SOGGA gives the (10-10) Sr2CaAg3 surface (space group P-3m1, trigonal) (d_slab = 9.3 Å) a mean density of states in a window of roughly ±0.2 eV centred on E_F of 0.708 states/eV per atom.

rVV10 predicts that Hf2WSi2 (space group P4/mbm, tetragonal) has a mean density of states in a window of roughly ±0.2 eV centred on E_F of 0.291 states/eV per atom.

vdW-DF2 predicts that the (0001) YZr3 surface (space group P6_3/mmc, hexagonal) (d_slab = 5.2 Å) has a mean density of states in a window of roughly ±0.2 eV centred on E_F of 1.594 states/eV per atom.

r²SCAN+D3(BJ)+SOC gives the (0001) surface of D024 ZrPt3 (space group P63/mmc) (16.2 Å film) a mean density of states in a window of roughly ±0.2 eV centred on E_F of 0.385 states/eV per atom.

OFR2 predicts that the (0 0 1) MoNi3 surface (space group Pmmn, orthorhombic) (d_slab = 13.2 Å) has a mean density of states in a window of roughly ±0.2 eV centred on E_F of 0.797 states/eV per atom.

GGA-PBEsol gives the (1 0 0) surface plane of AgNiO2 (silver nickel oxide) (space group C2/m, monoclinic) (d_slab = 15.6 Å) a mean density of states in a window of roughly ±0.2 eV centred on E_F of 0.410 states/eV per atom, a DOS spin polarization near E_F of 18.56 % and a largest local spin magnetic moment μ_spin of 0.577 μB.

LDA predicts that a (001) film of La3Ag2Al4 (about 8 Å thick (on the ordered crystal's own axes), with Mg for the outermost Al) has a mean density of states in a window of roughly ±0.2 eV centred on E_F of 1.025 states/eV per atom.

HSEsol gives the (0 0 1) Ni2AuGa surface (space group Pmma, orthorhombic) (d_slab = 12.3 Å) a mean density of states in a window of roughly ±0.2 eV centred on E_F of 0.360 states/eV per atom.

HSE gives the (110) surface of MnFe2Ga (space group Fm-3m) (6.0 Å film) (remark: not the ground state) a mean density of states in a window of roughly ±0.2 eV centred on E_F of 0.177 states/eV per atom, a DOS spin polarization near E_F of 58.05 % and a largest local spin magnetic moment μ_spin of 3.723 μB.

r²SCAN+SOC predicts that the (1 1 1) Zr2Ir6B surface (space group Fm-3m, cubic) (d_slab = 4.6 Å) has a mean density of states in a window of roughly ±0.2 eV centred on E_F of 0.670 states/eV per atom.

GGA-PBEsol predicts that the (1 1 0) ZrVAg surface (space group P4/nmm, tetragonal) (d_slab = 8.6 Å) has a mean density of states in a window of roughly ±0.2 eV centred on E_F of 1.148 states/eV per atom.

GGA-PBEsol predicts that the (100) surface of SrZn2InGa (space group I4mm) (8.8 Å film) has a mean density of states in a window of roughly ±0.2 eV centred on E_F of 0.471 states/eV per atom.

HSE gives the (0 0 1) HfZr2Cr2N5 surface (space group C2/m, monoclinic) (d_slab = 9.8 Å) a mean density of states in a window of roughly ±0.2 eV centred on E_F of 0.144 states/eV per atom and a DOS spin polarization near E_F of -9.86 %.

vdW-DF predicts that the (1 0 0) LaScRhSi2 surface (space group I-4m2, tetragonal) (d_slab = 4.2 Å) (remark: doubtful) has a mean density of states in a window of roughly ±0.2 eV centred on E_F of 0.748 states/eV per atom.

GGA-PBEsol predicts that Fe7Ni3 (space group C2/m, monoclinic) has a mean density of states in a window of roughly ±0.2 eV centred on E_F of 1.235 states/eV per atom, a DOS spin polarization near E_F of -3.95 %, a polycrystalline shear modulus in the Voigt-Reuss-Hill approximation of 69.59 GPa, a Hill Young's modulus E_H of 177.3 GPa, a largest local spin magnetic moment μ_spin of 2.308 μB and a Poisson's ratio (Voigt–Reuss–Hill average) of 0.274.

GGA-PBEsol predicts that CsCuF3 (space group I4/mcm, tetragonal) has a mean density of states in a window of roughly ±0.2 eV centred on E_F of 0.194 states/eV per atom, a polycrystalline shear modulus in the Voigt-Reuss-Hill approximation of 17.15 GPa, a Hill Young's modulus E_H of 43.76 GPa, a C11 of 44.11 GPa, a C12 of 9.89 GPa and a C13 of 25.92 GPa.